Calculated properties

Ca8ZnAg3 [P422, #89] was studied in DFT-r2SCAN, where its volumetric mass density equals 3.163 g/cm³, its average distance from each atom to its closest neighbor equals 3.213 Å, its lattice parameter a equals 7.478 Å, its lattice parameter c equals 6.661 Å, its average distance from Ag to its 10 nearest neighbors equals 3.246 Å and its average distance from Zn to its 10 nearest neighbors equals 3.233 Å.
YSi2TaO8 [I-4m2, #119] was studied in DFT (LDA), where its cell volume per atom equals 11 Å^3/atom.
Sr2GaTaO6 [C2/m, #12] was studied in OFR2, where its calculated E_g^dir equals 4.153 eV.
Within MACE-MPA-0 (machine-learned potential), Zr3VCN [Imm2, #44] (remark: without LO-TO splitting) is found to have a maximum zone-center phonon frequency (no LO-TO splitting) of 560 cm^-1.